Within r²SCAN+U, the (100) surface of spinel CdCr2O4 in Fd-3m is found to have a γ$_{surf}$ of 1.60 J/m². Within DFT-r2SCAN, the (001) monoclinic Ti$_5$In$_2$ surface in P2$_1$/m, no. 11 is found to have a γ$_{surf}$ of 1.43 J/m². the (0001) hexagonal ZrMn$_2$ surface in P6$_3$/mmc, no. 194 was studied in DFT-r2SCAN, where its γ$_{surf}$ equals 2.35 J/m². The (10-10) surface of delta-Ni2Al3 in P-3m1 (no spin) was studied in DFT-r2SCAN, where its γ$_{surf}$ equals 1.98 J/m². the (10$\bar{1}$3) hexagonal ErCuGe surface in P6$_3$mc, no. 186 was studied in DFT-r2SCAN, where its γ$_{surf}$ equals 1.50 J/m². The (110) surface of ZnTiNb2O8 in C2/c was studied in DFT-r2SCAN, where its γ$_{surf}$ equals 0.99 J/m². The (21-30) surface of ZrTi3 in P63/mmc was studied in DFT-r2SCAN, where its γ$_{surf}$ equals 2.00 J/m². Within r²SCAN+rVV10, the (100) surface of bismuthinite (Bi2S3) in Pnma is found to have a γ$_{surf}$ of 0.30 J/m².